{"compound": "Au3Se5", "space_group": "P1, #1", "method": "r²SCAN+rVV10", "avg. Bader vol. (Au) [Å³]": 23.3, "avg. Bader vol. (Se) [Å³]": 26.3}
{"compound": "Ba3Zn2Ga4", "space_group": "P-6m2", "method": "r²SCAN", "avg. Bader vol. (Ba) [Å³]": 30.3, "avg. Bader vol. (Zn) [Å³]": 26.5, "avg. Bader vol. (Ga) [Å³]": 28.6}
{"compound": "Mg3IrCu2", "space_group": "P-3m1, #164", "method": "r²SCAN", "avg. Bader vol. (Mg) [Å³]": 5.4, "avg. Bader vol. (Ir) [Å³]": 31.3, "avg. Bader vol. (Cu) [Å³]": 21.1}
{"compound": "Sc5Mg2RhPt2", "space_group": "P4/mbm, #127", "method": "r²SCAN", "avg. Bader vol. (Sc) [Å³]": 13.2, "avg. Bader vol. (Mg) [Å³]": 15.8, "avg. Bader vol. (Rh) [Å³]": 33.9, "avg. Bader vol. (Pt) [Å³]": 37.5}
{"compound": "Sc4RuSb", "space_group": "P21/m", "method": "r²SCAN", "avg. Bader vol. (Sc) [Å³]": 13.8, "avg. Bader vol. (Ru) [Å³]": 33.2, "avg. Bader vol. (Sb) [Å³]": 39.0}
{"compound": "Ba2PdH6", "space_group": "Cmce, #64", "method": "r²SCAN", "avg. Bader vol. (Ba) [Å³]": 26.2, "avg. Bader vol. (Pd) [Å³]": 20.7, "avg. Bader vol. (H) [Å³]": 9.4}
{"compound": "YZr2As3", "space_group": "Immm", "method": "r²SCAN", "avg. Bader vol. (Y) [Å³]": 14.8, "avg. Bader vol. (Zr) [Å³]": 14.9, "avg. Bader vol. (As) [Å³]": 28.2}
{"compound": "BaNi4As2", "space_group": "Cmmm, #65", "method": "r²SCAN", "avg. Bader vol. (Ba) [Å³]": 25.4, "avg. Bader vol. (Ni) [Å³]": 12.4, "avg. Bader vol. (As) [Å³]": 22.2}
{"compound": "LiSmP4O12", "space_group": "C2/c, #15", "method": "r²SCAN", "avg. Bader vol. (Li) [Å³]": 3.1, "avg. Bader vol. (Sm) [Å³]": 15.0, "avg. Bader vol. (P) [Å³]": 2.8, "avg. Bader vol. (O) [Å³]": 16.1}
{"compound": "SnTe2 (tin ditelluride)", "space_group": "I-42d, #122", "method": "r²SCAN+rVV10", "avg. Bader vol. (Sn) [Å³]": 25.8, "avg. Bader vol. (Te) [Å³]": 43.4}
{"compound": "Ba2Sr2Zn3Si5", "space_group": "P-6m2", "method": "r²SCAN", "avg. Bader vol. (Ba) [Å³]": 28.1, "avg. Bader vol. (Sr) [Å³]": 19.8, "avg. Bader vol. (Zn) [Å³]": 20.8, "avg. Bader vol. (Si) [Å³]": 28.4}
{"compound": "ScCrZn4", "space_group": "F-43m, #216", "method": "r²SCAN", "avg. Bader vol. (Sc) [Å³]": 11.6, "avg. Bader vol. (Cr) [Å³]": 15.7, "avg. Bader vol. (Zn) [Å³]": 16.1}
{"compound": "Tl3Ac2PuS6", "space_group": "C2/m, #12", "method": "r²SCAN+rVV10", "avg. Bader vol. (Tl) [Å³]": 31.8, "avg. Bader vol. (Ac) [Å³]": 24.8, "avg. Bader vol. (Pu) [Å³]": 20.9, "avg. Bader vol. (S) [Å³]": 31.3}
{"compound": "Ba2Au2Ge", "space_group": "C2/m, #12", "method": "r²SCAN", "avg. Bader vol. (Ba) [Å³]": 28.9, "avg. Bader vol. (Au) [Å³]": 34.2, "avg. Bader vol. (Ge) [Å³]": 28.1}
{"compound": "ZrPdPtZn", "space_group": "I-4m2, #119", "method": "r²SCAN", "avg. Bader vol. (Zr) [Å³]": 12.6, "avg. Bader vol. (Pd) [Å³]": 17.7, "avg. Bader vol. (Pt) [Å³]": 21.4, "avg. Bader vol. (Zn) [Å³]": 12.8}
{"compound": "ordered Ba0.5Ca0.5Au", "space_group": "P6_3/mmc, #194", "method": "r²SCAN", "avg. Bader vol. (Ba) [Å³]": 30.8, "avg. Bader vol. (Ca) [Å³]": 17.2, "avg. Bader vol. (Au) [Å³]": 36.3}
{"compound": "V4Mo2Al3", "space_group": "C2/m, #12", "method": "r²SCAN", "avg. Bader vol. (V) [Å³]": 13.0, "avg. Bader vol. (Mo) [Å³]": 21.1, "avg. Bader vol. (Al) [Å³]": 12.2}
{"compound": "La2AuZn", "space_group": "Pmma, #51", "method": "r²SCAN", "avg. Bader vol. (La) [Å³]": 24.2, "avg. Bader vol. (Au) [Å³]": 31.6, "avg. Bader vol. (Zn) [Å³]": 26.8}
{"compound": "Sr2ZnMoO6", "space_group": "P21/c", "method": "r²SCAN", "avg. Bader vol. (Sr) [Å³]": 15.7, "avg. Bader vol. (Zn) [Å³]": 8.4, "avg. Bader vol. (Mo) [Å³]": 8.2, "avg. Bader vol. (O) [Å³]": 12.7}
{"compound": "C13H12AgN3O3", "space_group": "P-1, #2", "method": "r²SCAN+rVV10", "avg. Bader vol. (Ag) [Å³]": 22.1, "avg. Bader vol. (C) [Å³]": 9.4, "avg. Bader vol. (O) [Å³]": 16.1, "avg. Bader vol. (N) [Å³]": 13.4, "avg. Bader vol. (H) [Å³]": 5.8}
{"compound": "MgTe3O8", "space_group": "C2/c, #15", "method": "r²SCAN", "avg. Bader vol. (Mg) [Å³]": 5.4, "avg. Bader vol. (Te) [Å³]": 12.9, "avg. Bader vol. (O) [Å³]": 13.1}
{"compound": "Y2TiTaSi2", "space_group": "P-4m2, #115", "method": "r²SCAN", "avg. Bader vol. (Y) [Å³]": 17.1, "avg. Bader vol. (Ti) [Å³]": 11.7, "avg. Bader vol. (Ta) [Å³]": 20.5, "avg. Bader vol. (Si) [Å³]": 28.6}
{"compound": "HfPd5Ge", "space_group": "P4/mmm, #123", "method": "r²SCAN", "avg. Bader vol. (Hf) [Å³]": 12.4, "avg. Bader vol. (Pd) [Å³]": 17.3, "avg. Bader vol. (Ge) [Å³]": 13.2}
{"compound": "Ca4Au5Zn3", "space_group": "Pm", "method": "r²SCAN", "avg. Bader vol. (Ca) [Å³]": 14.0, "avg. Bader vol. (Au) [Å³]": 29.4, "avg. Bader vol. (Zn) [Å³]": 18.1}